Computed values

The (110) surface of SrCaSn (F-43m) (13.6 Å film) was studied in SCAN, where its calculated smallest valence-to-conduction band gap at the same k-point equals 0.655 eV.